Calculated properties

According to r²SCAN, rhombohedral NiTb7I12 (R-3) has a bulk modulus B of 20 GPa. At the r²SCAN level, monoclinic Pt3Co7 (C2/m) shows a bulk modulus B of 212 GPa.